Calculations on H incorporated interstitially just under the mixed Ni–Si termination of NiSi(010) (axes b < a < c, the most weakly bound atom of an adsorbed layer of 10.4 H atoms/nm² (6 per cell), with the others left on the surface, most stable site up to 2.15 Å deep) with r²SCAN+rVV10 on rescaled rev-vdW-DF2 geometries (remark: the same calculation in rev-vdW-DF2 missed its lab check on pure metals) yield an energy relative to the H adatom of 0.96 eV.

Calculations on H at a subsurface interstitial site of Ru(10-11) (1.5 H atoms/nm², most stable site 2.15 to 4.3 Å deep) with rev-vdW-DF2 (remark: this method missed its lab check on pure metals) yield an energy relative to the H adatom of 0.96 eV.